Relaxed structures from a DFT study of interstitial Cu at the I2 stacking fault on (0001) in CdSe (P63mc)

They can include metastable forms, forms that only their symmetry keeps from distorting, and reference structures, such as a clean host or a free molecule. Many lattices were held, and may come from another functional. Learned potentials proposed many of the starting structures, and made any amorphous part.

A periodic cell with the fault and a point defect at one site (96 Cd, 1 Cu and 96 Se atoms, charge +1), relaxed in r2SCAN:
193
Lattice="13.0401 -7.5287 0 0 15.0574 0 -2.1733 -1.2548 28.355" pbc="T T T"
Cd 10.865 -3.77 0.002
Cd -0.002 0 0.019
Cd 4.341 0.001 0.003
Cd 2.171 3.76 0.003
Cd 10.868 3.765 0.004
Cd 8.694 7.531 0.004
Cd 2.167 11.296 0.003
Se 6.518 -3.765 2.652
Se 10.864 -3.773 2.67
Se -0.002 -0.001 2.688
Se 4.337 0.003 2.671
Se 8.691 0 2.651
Se 2.171 3.756 2.67
Se 6.517 3.763 2.652
Se 10.871 3.767 2.671
Se -0.003 7.529 2.652
Se 4.345 7.528 2.651
Se 8.697 7.532 2.671
Se 2.164 11.296 2.671
Cd 4.347 -2.512 3.52
Cd 8.689 -2.508 3.52
Cd 6.52 1.255 3.52
Cd 10.864 1.252 3.521
Cd -0.003 5.022 3.52
Cd 4.345 5.02 3.52
Cd 8.687 5.017 3.52
Cd 2.172 8.78 3.52
Cd 6.515 8.784 3.521
Cd 10.866 -6.275 3.559
Cd 2.169 1.253 3.561
Cd -0.002 12.549 3.56
Se 10.868 -6.271 6.239
Se 4.355 -2.51 6.192
Se 8.693 -2.505 6.191
Se 2.175 1.256 6.241
Se 6.526 1.259 6.191
Se 10.869 1.253 6.192
Se 0.003 5.028 6.192
Se 4.353 5.023 6.191
Se 8.691 5.018 6.193
Se 2.176 8.781 6.191
Se 6.519 8.788 6.192
Se 0.003 12.548 6.239
Cd 6.527 -3.764 7.065
Cd 10.868 -3.742 7.06
Cd 0 0.001 7.069
Cd 4.367 -0.007 7.06
Cd 8.695 0.002 7.063
Cd 2.177 3.786 7.06
Cd 6.519 3.765 7.066
Cd 10.853 3.756 7.06
Cd 0.003 7.535 7.065
Cd 4.349 7.53 7.063
Cd 8.678 7.522 7.06
Cd 2.193 11.284 7.059
Se 6.529 -3.763 9.737
Se 10.872 -3.734 9.734
Se 4.375 -0.01 9.734
Se 8.698 0.002 9.736
Se 2.178 3.794 9.734
Se 6.521 3.765 9.737
Se 10.847 3.753 9.735
Se 0.005 7.536 9.737
Se 4.351 7.531 9.736
Se 8.675 7.518 9.735
Se 2.203 11.282 9.734
Se 0.005 0.001 9.847
Cd 10.792 -6.225 10.569
Cd 4.363 -2.512 10.622
Cd 8.687 -2.499 10.615
Cd 10.87 1.243 10.614
Cd 2.255 1.302 10.565
Cd 6.538 1.262 10.616
Cd 0.005 5.035 10.622
Cd 4.362 5.03 10.616
Cd 8.686 5.016 10.621
Cd 2.18 8.772 10.615
Cd 6.512 8.792 10.614
Cd 0.006 12.456 10.566
Cu -0.069 -0.037 12.426
Se 10.926 -6.302 13.274
Se 4.386 -2.528 13.284
Se 8.723 -2.517 13.282
Se 2.097 1.209 13.262
Se 6.496 1.238 13.282
Se 10.856 1.282 13.281
Se 4.32 5.006 13.282
Se 8.665 5.002 13.284
Se 0.004 5.06 13.284
Se 2.182 8.813 13.282
Se 6.538 8.759 13.281
Se 0.008 12.613 13.271
Cd 8.661 -5.004 14.196
Cd 2.26 -1.304 14.242
Cd 6.552 -1.266 14.188
Cd 10.869 -1.224 14.189
Cd 4.343 2.508 14.18
Cd 8.663 2.496 14.188
Cd 0.002 2.607 14.242
Cd 10.791 6.228 14.24
Cd 2.179 6.306 14.188
Cd 6.494 6.253 14.188
Cd -0.003 10.005 14.196
Cd 4.375 10.024 14.189
Se 8.714 -5.031 16.838
Se 6.53 -1.261 16.841
Se 10.871 -1.244 16.841
Se 4.325 2.496 16.829
Se 8.684 2.504 16.84
Se 2.174 6.284 16.841
Se 6.512 6.266 16.84
Se 4.359 10.034 16.841
Se 0.001 10.06 16.838
Se 2.18 -1.258 16.87
Se 0.002 2.515 16.869
Se 10.864 6.27 16.868
Cd 6.535 -3.771 17.733
Cd 10.866 -3.745 17.749
Cd 0.002 0 17.746
Cd 4.366 -0.006 17.75
Cd 8.695 -0.001 17.747
Cd 2.179 3.782 17.75
Cd 6.504 3.753 17.724
Cd 10.851 3.752 17.748
Cd 0.002 7.544 17.732
Cd 4.348 7.529 17.746
Cd 8.676 7.519 17.747
Cd 2.191 11.281 17.75
Se 6.526 -3.769 20.388
Se 10.867 -3.763 20.4
Se 0.002 -0.002 20.397
Se 4.352 -0.002 20.4
Se 8.696 -0.001 20.399
Se 2.177 3.765 20.4
Se 6.516 3.759 20.38
Se 10.866 3.76 20.399
Se 0.001 7.532 20.387
Se 4.35 7.527 20.398
Se 8.692 7.526 20.398
Se 2.177 11.287 20.4
Cd 8.695 -5.022 21.286
Cd 2.176 -1.258 21.281
Cd 6.525 -1.262 21.282
Cd 10.872 -1.251 21.284
Cd 0.001 2.509 21.281
Cd 4.35 2.509 21.287
Cd 8.687 2.51 21.281
Cd 2.172 6.278 21.281
Cd 6.52 6.264 21.28
Cd 10.867 6.271 21.282
Cd 0.001 10.036 21.287
Cd 4.355 10.036 21.284
Se 8.692 -5.025 23.941
Se 2.167 -1.258 23.938
Se 6.517 -1.26 23.938
Se 10.865 -1.258 23.94
Se -0.005 2.504 23.937
Se 4.345 2.508 23.942
Se 8.689 2.51 23.937
Se 2.168 6.273 23.938
Se 6.519 6.269 23.937
Se 10.863 6.271 23.938
Se -0.005 10.038 23.942
Se 4.343 10.037 23.94
Cd 6.519 -3.769 24.818
Cd 10.864 -3.769 24.82
Cd -0.005 -0.004 24.822
Cd 4.341 -0.005 24.813
Cd 8.69 0 24.812
Cd 2.167 3.761 24.812
Cd 6.518 3.762 24.825
Cd 10.861 3.764 24.823
Cd -0.004 7.529 24.819
Cd 4.346 7.524 24.812
Cd 8.691 7.523 24.822
Cd 2.169 11.291 24.821
Se 6.521 -3.768 27.479
Se 10.864 -3.769 27.482
Se -0.007 -0.003 27.484
Se 4.34 -0.003 27.475
Se 8.69 0.004 27.474
Se 2.166 3.761 27.474
Se 6.521 3.765 27.486
Se 10.864 3.769 27.485
Se -0.003 7.533 27.479
Se 4.348 7.525 27.474
Se 8.696 7.524 27.484
Se 2.168 11.294 27.483
Cd 6.517 -1.255 28.34
Cd 10.862 -1.255 28.34
Cd 4.343 2.508 28.34
Cd 2.171 6.273 28.34
Cd 4.344 10.036 28.34

A periodic cell with the fault and a point defect at one site (96 Cd, 1 Cu and 96 Se atoms, charge +1), relaxed in r2SCAN:
193
Lattice="13.0401 -7.5287 0 0 15.0574 0 -2.1733 -1.2548 28.355" pbc="T T T"
Se 10.897 -3.791 2.643
Se 6.524 -3.725 2.642
Se -0.061 -0.036 2.626
Se 8.752 -0.035 2.625
Se 4.348 0.063 2.637
Se 2.229 3.732 2.636
Se 6.459 3.728 2.637
Se 10.832 3.738 2.641
Se 0.036 7.511 2.642
Se 8.655 7.51 2.642
Se 4.347 7.595 2.625
Se 2.167 11.331 2.643
Cu 4.343 2.506 2.712
Cd 10.825 -6.295 3.547
Cd 8.727 -2.534 3.545
Cd 10.906 1.234 3.544
Cd 2.17 8.824 3.544
Cd 6.524 8.826 3.545
Cd -0.039 12.52 3.546
Cd 4.344 -2.551 3.589
Cd 2.025 1.168 3.626
Cd 6.665 1.169 3.627
Cd -0.036 5.036 3.589
Cd 8.72 5.033 3.585
Cd 4.345 5.186 3.627
Se 10.85 -6.285 6.201
Se 4.336 -2.506 6.223
Se 8.691 -2.515 6.2
Se 2.149 1.242 6.248
Se 6.525 1.243 6.249
Se 10.862 1.243 6.2
Se -0.003 5.01 6.223
Se 4.337 5.031 6.249
Se 8.676 5.01 6.22
Se 2.166 8.787 6.199
Se 6.506 8.788 6.2
Se -0.02 12.542 6.201
Cd 6.521 -3.766 7.103
Cd 10.851 -3.781 7.102
Cd -0.038 -0.02 7.127
Cd 4.336 -0.005 7.123
Cd 8.71 -0.02 7.127
Cd 10.858 3.747 7.102
Cd 2.163 3.76 7.124
Cd 6.511 3.761 7.124
Cd -0.003 7.534 7.102
Cd 8.673 7.533 7.103
Cd 4.336 7.555 7.127
Cd 2.149 11.29 7.102
Se 6.508 -3.766 9.754
Se 10.855 -3.772 9.754
Se -0.02 -0.008 9.772
Se 4.332 -0.002 9.769
Se 8.686 -0.009 9.772
Se 2.163 3.759 9.769
Se 6.504 3.758 9.77
Se 10.85 3.755 9.753
Se -0.01 7.523 9.753
Se 4.332 7.53 9.772
Se 8.674 7.522 9.753
Se 2.158 11.292 9.753
Cd 10.842 -6.279 10.644
Cd 4.332 -2.516 10.643
Cd 8.683 -2.522 10.647
Cd 10.861 1.249 10.647
Cd -0.016 5.015 10.643
Cd 8.681 5.014 10.645
Cd 2.154 8.786 10.645
Cd 6.509 8.785 10.646
Cd -0.019 12.536 10.644
Cd 2.154 1.248 10.651
Cd 6.511 1.246 10.652
Cd 4.333 5.02 10.653
Se 10.854 -6.277 13.297
Se 4.335 -2.515 13.294
Se 8.682 -2.516 13.299
Se 2.161 1.251 13.302
Se 6.51 1.25 13.302
Se 10.858 1.252 13.299
Se -0.012 5.016 13.295
Se 4.336 5.015 13.303
Se 8.684 5.016 13.296
Se 2.16 8.78 13.298
Se 6.511 8.781 13.298
Se -0.011 12.542 13.297
Cd 8.683 -5.024 14.182
Cd 2.162 -1.261 14.175
Cd 6.508 -1.261 14.176
Cd 10.854 -1.258 14.175
Cd -0.014 2.506 14.175
Cd 4.335 2.505 14.179
Cd 8.684 2.506 14.176
Cd 2.16 6.271 14.176
Cd 6.511 6.272 14.175
Cd 10.857 6.271 14.175
Cd -0.011 10.035 14.182
Cd 4.335 10.033 14.174
Se 8.692 -5.02 16.837
Se 2.172 -1.255 16.833
Se 6.518 -1.256 16.833
Se 10.864 -1.255 16.832
Se -0.002 2.509 16.833
Se 4.344 2.508 16.836
Se 8.692 2.509 16.833
Se 2.17 6.274 16.833
Se 6.518 6.274 16.833
Se 10.865 6.274 16.833
Se -0.002 10.038 16.838
Se 4.345 10.037 16.832
Cd 6.517 -3.765 17.709
Cd 10.866 -3.764 17.708
Cd -0.002 0 17.711
Cd 4.345 -0.001 17.711
Cd 8.691 -0.001 17.709
Cd 2.171 3.765 17.711
Cd 6.518 3.764 17.708
Cd 10.863 3.765 17.71
Cd -0.002 7.528 17.71
Cd 4.345 7.528 17.709
Cd 8.692 7.526 17.711
Cd 2.173 11.294 17.708
Se 6.53 -3.761 20.374
Se 10.877 -3.759 20.373
Se 0.009 0.004 20.375
Se 4.358 0.004 20.376
Se 8.704 0.005 20.373
Se 2.184 3.77 20.376
Se 6.529 3.769 20.373
Se 10.875 3.769 20.374
Se 0.01 7.534 20.374
Se 4.356 7.534 20.373
Se 8.702 7.532 20.375
Se 2.183 11.298 20.373
Cd 8.705 -5.014 21.241
Cd 2.184 -1.251 21.242
Cd 6.532 -1.252 21.242
Cd 10.878 -1.25 21.242
Cd 0.01 2.514 21.241
Cd 4.358 2.515 21.243
Cd 8.702 2.514 21.243
Cd 2.184 6.281 21.243
Cd 6.529 6.278 21.244
Cd 10.876 6.278 21.244
Cd 0.01 10.045 21.242
Cd 4.356 10.044 21.242
Se 8.714 -5.013 23.912
Se 6.541 -1.251 23.913
Se 2.19 -1.248 23.913
Se 10.885 -1.249 23.912
Se 0.017 2.517 23.913
Se 4.363 2.515 23.914
Se 8.707 2.516 23.913
Se 2.189 6.285 23.914
Se 6.534 6.279 23.914
Se 10.879 6.278 23.915
Se 0.017 10.048 23.912
Se 4.363 10.048 23.912
Cd 6.541 -3.761 24.776
Cd 10.886 -3.757 24.779
Cd 0.014 0.006 24.769
Cd 4.368 0.004 24.769
Cd 8.715 0.007 24.777
Cd 2.191 3.775 24.77
Cd 6.536 3.771 24.78
Cd 10.882 3.768 24.779
Cd 0.016 7.54 24.778
Cd 4.365 7.539 24.778
Cd 8.707 7.536 24.778
Cd 2.191 11.301 24.779
Se 0.003 -0.001 27.449
Se 4.365 -0.003 27.448
Se 2.185 3.777 27.449
Se 6.538 -3.768 27.451
Se 10.879 -3.762 27.457
Se 8.714 0 27.451
Se 6.528 3.767 27.458
Se 10.871 3.762 27.453
Se 0.009 7.541 27.453
Se 4.36 7.542 27.452
Se 8.695 7.53 27.452
Se 2.184 11.298 27.457
Cd 4.361 -5.009 28.322
Cd 8.708 -5.021 28.322
Cd 6.543 -1.258 28.302
Cd 2.184 -1.249 28.287
Cd 0.013 2.513 28.286
Cd 4.355 2.51 28.285
Cd 8.7 2.507 28.321
Cd -2.155 6.276 28.322
Cd 2.185 6.29 28.303
Cd 6.524 6.277 28.322
Cd 10.868 6.272 28.303
Cd 0.008 10.049 28.323

A periodic cell with the fault and a point defect at one site (96 Cd, 1 Cu and 96 Se atoms, charge +1), relaxed in r2SCAN:
193
Lattice="13.0401 -7.5287 0 0 15.0574 0 -2.1733 -1.2548 28.355" pbc="T T T"
Cd 10.868 -3.723 -0.002
Cd 8.717 -0.014 -0.002
Cd 2.172 3.795 0.023
Cd 6.516 3.804 -0.002
Cd 0.009 7.537 0
Cd 4.334 7.537 -0.001
Cu 2.164 0.381 1.375
Se 0.091 0.004 2.64
Se 4.246 0.005 2.638
Se 6.517 -3.739 2.657
Se 10.875 -3.725 2.658
Se 8.661 0.013 2.659
Se 2.171 3.817 2.696
Se 6.507 3.802 2.658
Se 10.867 3.789 2.657
Se 8.721 7.541 2.656
Se -0.014 7.561 2.663
Se 4.356 7.56 2.662
Se 2.171 11.281 2.653
Cd 10.877 -6.225 3.514
Cd 6.502 1.302 3.515
Cd 10.842 1.277 3.545
Cd 6.54 8.806 3.544
Cd 4.327 -2.531 3.557
Cd 8.686 -2.495 3.564
Cd 8.697 5.033 3.562
Cd -0.013 5.073 3.579
Cd 4.356 5.074 3.579
Cd 2.171 8.777 3.572
Cd 0.016 12.526 3.558
Cd 2.169 1.436 3.842
Se 10.881 -6.269 6.172
Se 4.342 -2.504 6.208
Se 8.696 -2.505 6.216
Se 6.502 1.261 6.174
Se 10.859 1.265 6.202
Se -0.004 5.033 6.23
Se 4.348 5.034 6.23
Se 8.688 5.024 6.214
Se 2.171 8.791 6.225
Se 6.524 8.793 6.201
Se 0 12.553 6.21
Se 2.171 1.273 6.399
Cd 6.52 -3.76 7.097
Cd 10.866 -3.767 7.106
Cd -0.05 -0.023 7.148
Cd 4.392 -0.023 7.146
Cd 8.682 0.013 7.08
Cd 6.518 3.764 7.107
Cd 10.862 3.769 7.099
Cd -0.012 7.547 7.112
Cd 4.354 7.548 7.112
Cd 8.7 7.542 7.079
Cd 2.171 11.299 7.116
Cd 2.172 3.839 7.172
Se 8.687 0.006 9.74
Se 8.698 7.536 9.738
Se 6.513 -3.761 9.752
Se 10.864 -3.769 9.76
Se -0.011 -0.004 9.793
Se 4.353 -0.003 9.791
Se 2.171 3.779 9.813
Se 6.52 3.762 9.761
Se 10.869 3.767 9.754
Se -0.006 7.53 9.766
Se 4.349 7.533 9.765
Se 2.17 11.295 9.769
Cd 8.688 -2.503 10.623
Cd 10.857 1.258 10.634
Cd 8.696 5.028 10.626
Cd 2.171 8.782 10.643
Cd 6.528 8.787 10.631
Cd 10.854 -6.271 10.664
Cd 4.345 -2.518 10.662
Cd 2.171 1.255 10.653
Cd 6.529 1.259 10.661
Cd -0.018 5.027 10.664
Cd 4.36 5.029 10.662
Cd -0.004 12.539 10.664
Se 10.868 -6.279 13.316
Se 4.346 -2.519 13.314
Se 8.693 -2.513 13.284
Se 2.177 1.246 13.311
Se 10.867 1.248 13.292
Se 6.526 1.252 13.312
Se -0.004 5.01 13.317
Se 4.357 5.014 13.316
Se 8.702 5.019 13.286
Se 2.175 8.772 13.3
Se 6.527 8.779 13.29
Se 0.003 12.538 13.317
Cd 8.692 -5.017 14.176
Cd 2.174 -1.262 14.195
Cd 6.525 -1.263 14.175
Cd 10.859 -1.259 14.176
Cd 0.005 2.499 14.192
Cd 4.349 2.502 14.187
Cd 8.703 2.513 14.173
Cd 2.176 6.263 14.179
Cd 6.534 6.273 14.175
Cd 10.87 6.267 14.188
Cd 0.001 10.023 14.179
Cd 4.351 10.023 14.174
Se 8.694 -5.029 16.837
Se 6.518 -1.266 16.836
Se 10.864 -1.268 16.837
Se 4.344 2.497 16.847
Se 8.695 2.501 16.834
Se 2.172 6.257 16.84
Se 6.525 6.265 16.836
Se 10.87 6.264 16.849
Se -0.002 10.024 16.84
Se 4.346 10.023 16.835
Se 2.168 -1.266 16.855
Se -0.001 2.491 16.853
Cd 6.518 -3.777 17.707
Cd 10.867 -3.776 17.716
Cd -0.002 -0.014 17.743
Cd 4.347 -0.015 17.717
Cd 8.692 -0.01 17.705
Cd 2.17 3.75 17.723
Cd 6.521 3.754 17.706
Cd 10.866 3.752 17.715
Cd -0.001 7.513 17.709
Cd 4.347 7.513 17.706
Cd 8.695 7.52 17.715
Cd 2.174 11.276 17.712
Se 6.521 -3.78 20.374
Se 10.875 -3.782 20.385
Se 0.001 -0.018 20.414
Se 4.349 -0.015 20.386
Se 8.697 -0.017 20.372
Se 2.168 3.746 20.391
Se 6.522 3.75 20.373
Se 10.867 3.748 20.383
Se 0.001 7.51 20.375
Se 4.346 7.509 20.372
Se 8.695 7.516 20.383
Se 2.177 11.276 20.381
Cd 8.695 -5.029 21.243
Cd 6.526 -1.271 21.241
Cd 10.868 -1.27 21.246
Cd 4.35 2.499 21.243
Cd 8.691 2.49 21.24
Cd 2.174 6.258 21.247
Cd 6.519 6.258 21.24
Cd 0.002 10.018 21.238
Cd 4.352 10.017 21.239
Cd 2.184 -1.277 21.255
Cd 0 2.495 21.276
Cd 10.859 6.253 21.256
Se 8.696 -5.019 23.915
Se 2.198 -1.282 23.939
Se 6.526 -1.268 23.912
Se 10.87 -1.269 23.917
Se 4.345 2.509 23.915
Se 8.683 2.487 23.91
Se 10.841 6.246 23.939
Se 2.171 6.259 23.918
Se 6.515 6.261 23.911
Se 0 10.02 23.91
Se 4.357 10.016 23.91
Se -0.001 2.489 23.957
Cd -0.001 -0.046 24.691
Cd 6.518 -3.773 24.785
Cd 10.86 -3.769 24.803
Cd 4.371 0.006 24.776
Cd 8.697 -0.018 24.79
Cd 10.859 3.721 24.775
Cd 2.179 3.758 24.802
Cd 6.522 3.755 24.785
Cd 0 7.513 24.788
Cd 4.343 7.511 24.788
Cd 8.668 7.536 24.776
Cd 2.181 11.25 24.775
Se 10.853 3.722 27.448
Se 2.183 11.252 27.449
Se 6.514 -3.764 27.456
Se 10.875 -3.758 27.474
Se -0.003 0.002 27.485
Se 4.399 0.038 27.454
Se 8.7 -0.012 27.46
Se 2.163 3.77 27.473
Se 6.523 3.764 27.456
Se -0.002 7.532 27.457
Se 4.336 7.518 27.458
Se 8.636 7.569 27.453
Cd 2.309 -1.304 28.229
Cd 10.722 6.224 28.228
Cd 6.491 6.26 28.35
Cd 8.671 2.485 28.351
Cd -0.001 10.029 28.351
Cd 4.367 10.014 28.351

A periodic cell with the fault and a point defect at one site (96 Cd, 1 Cu and 96 Se atoms, charge +1), relaxed in r2SCAN:
193
Lattice="13.0401 -7.5287 0 0 15.0574 0 -2.1733 -1.2548 28.355" pbc="T T T"
Cd 10.853 -3.769 0.015
Cd 4.341 -0.009 0.02
Cd 8.689 -0.007 0.012
Cd 13.03 0.003 0.014
Cd 2.163 3.762 0.02
Cd 6.518 3.762 0.019
Cd 10.867 3.758 0.016
Cd 4.34 7.526 0.012
Cd 8.69 7.53 0.015
Cd 13.031 7.521 0.012
Cd 2.164 11.282 0.015
Cd 6.518 11.281 0.014
Se 6.513 -3.77 2.667
Se 10.857 -3.768 2.667
Se -0.009 -0.004 2.666
Se 4.338 -0.004 2.672
Se 8.686 -0.004 2.665
Se 2.165 3.76 2.672
Se 6.513 3.761 2.671
Se 10.861 3.76 2.668
Se -0.009 7.527 2.667
Se 4.338 7.526 2.665
Se 8.686 7.527 2.668
Se 2.164 11.288 2.668
Cd 10.859 -6.277 3.549
Cd 4.339 -2.516 3.545
Cd 8.685 -2.513 3.548
Cd 2.163 1.25 3.549
Cd 6.513 1.25 3.548
Cd 10.858 1.251 3.549
Cd -0.01 5.017 3.545
Cd 4.339 5.017 3.548
Cd 8.688 5.017 3.545
Cd 2.165 8.779 3.548
Cd 6.511 8.779 3.548
Cd -0.008 12.545 3.55
Se 10.866 -6.273 6.207
Se 4.345 -2.509 6.204
Se 8.692 -2.509 6.206
Se 2.172 1.256 6.207
Se 6.519 1.256 6.206
Se 10.865 1.256 6.206
Se -0.002 5.02 6.204
Se 4.345 5.02 6.206
Se 8.692 5.02 6.203
Se 2.172 8.785 6.206
Se 6.518 8.784 6.206
Se -0.001 12.549 6.207
Cd 6.518 -3.763 7.078
Cd 10.866 -3.763 7.08
Cd -0.001 0.001 7.082
Cd 4.346 0 7.079
Cd 8.692 0.001 7.079
Cd 2.171 3.766 7.079
Cd 6.52 3.766 7.079
Cd 10.865 3.766 7.078
Cd -0.001 7.53 7.078
Cd 4.345 7.529 7.079
Cd 8.693 7.529 7.078
Cd 2.173 11.294 7.08
Se 6.525 -3.76 9.742
Se 10.872 -3.76 9.744
Se 0.005 0.004 9.746
Se 4.352 0.004 9.744
Se 8.698 0.003 9.742
Se 2.178 3.768 9.744
Se 6.525 3.768 9.743
Se 10.871 3.768 9.741
Se 0.006 7.532 9.742
Se 4.351 7.532 9.742
Se 8.698 7.532 9.741
Se 2.179 11.296 9.744
Cd 10.87 -6.27 10.608
Cd 4.353 -2.506 10.609
Cd 8.698 -2.506 10.61
Cd 2.179 1.259 10.609
Cd 6.526 1.258 10.609
Cd 10.872 1.259 10.605
Cd 0.005 5.024 10.609
Cd 4.352 5.023 10.609
Cd 8.699 5.023 10.609
Cd 2.179 8.787 10.61
Cd 6.525 8.787 10.605
Cd 0.004 12.55 10.609
Se 10.872 -6.269 13.278
Se 4.357 -2.507 13.279
Se 8.7 -2.504 13.279
Se 2.182 1.26 13.28
Se 6.531 1.26 13.279
Se 10.876 1.26 13.273
Se 0.007 5.027 13.279
Se 4.356 5.027 13.279
Se 8.703 5.025 13.279
Se 2.182 8.787 13.279
Se 6.529 8.788 13.273
Se 0.007 12.55 13.278
Cd 8.698 -5.013 14.143
Cd 2.182 -1.253 14.134
Cd 6.528 -1.249 14.144
Cd 10.872 -1.247 14.142
Cd 0.005 2.516 14.134
Cd 4.358 2.516 14.135
Cd 8.706 2.515 14.143
Cd 2.182 6.278 14.144
Cd 6.531 6.282 14.143
Cd 10.876 6.279 14.143
Cd 0.008 10.039 14.143
Cd 4.357 10.039 14.143
Se 8.693 -5.013 16.816
Se 2.183 -1.261 16.812
Se 6.528 -1.251 16.821
Se 10.868 -1.245 16.816
Se 0 2.518 16.812
Se 4.361 2.517 16.812
Se 8.71 2.516 16.816
Se 2.181 6.277 16.821
Se 6.534 6.283 16.816
Se 10.876 6.279 16.82
Se 0.006 10.033 16.816
Se 4.357 10.033 16.816
Cd 0.01 0.005 17.65
Cd 6.521 -3.761 17.689
Cd 10.864 -3.755 17.67
Cd 4.355 0.004 17.651
Cd 8.698 0.01 17.689
Cd 2.181 3.768 17.651
Cd 6.537 3.773 17.67
Cd 10.882 3.769 17.688
Cd 0.004 7.526 17.689
Cd 4.358 7.526 17.69
Cd 8.705 7.538 17.688
Cd 2.181 11.284 17.67
Se 10.809 -3.732 20.346
Se 6.579 3.796 20.347
Se 2.174 11.224 20.347
Se 6.482 -3.75 20.364
Se 0.055 0.03 20.355
Se 4.289 0.033 20.357
Se 8.661 0.023 20.364
Cu 2.167 1.248 20.415
Se 2.174 3.693 20.357
Se 10.905 3.779 20.363
Se -0.006 7.486 20.364
Se 4.351 7.486 20.365
Se 8.726 7.552 20.363
Cd 8.654 -5.001 21.266
Cd 2.173 -1.424 21.347
Cd 6.551 -1.275 21.308
Cd 10.83 -1.232 21.267
Cd 8.733 2.527 21.265
Cd -0.146 2.59 21.347
Cd 4.491 2.591 21.347
Cd 2.172 6.307 21.308
Cd 6.556 6.297 21.265
Cd 10.831 6.252 21.311
Cd -0.003 9.993 21.266
Cd 4.35 9.993 21.267
Se 8.682 -5.018 23.921
Se 6.506 -1.256 23.942
Se 10.852 -1.259 23.921
Se 8.693 2.511 23.92
Se 2.167 6.259 23.942
Se 6.523 6.27 23.92
Se 10.867 6.272 23.945
Se -0.003 10.025 23.921
Se 4.338 10.025 23.922
Se 2.166 -1.278 23.969
Se -0.022 2.511 23.969
Se 4.355 2.512 23.968
Cd 6.506 -3.779 24.822
Cd 10.833 -3.754 24.848
Cd -0.007 -0.007 24.845
Cd 4.34 -0.006 24.843
Cd 8.69 0.007 24.822
Cd 10.869 3.748 24.824
Cd 2.167 3.758 24.843
Cd 6.541 3.774 24.847
Cd -0.018 7.521 24.822
Cd 4.353 7.52 24.821
Cd 8.682 7.536 24.824
Cd 2.167 11.256 24.848
Se 6.511 -3.769 27.474
Se 10.855 -3.766 27.493
Se -0.005 -0.004 27.491
Se 4.339 -0.004 27.489
Se 8.684 -0.003 27.473
Se 2.167 3.757 27.489
Se 6.52 3.762 27.492
Se 10.864 3.759 27.475
Se -0.007 7.521 27.473
Se 4.341 7.52 27.473
Se 8.689 7.526 27.475
Se 2.168 11.282 27.493
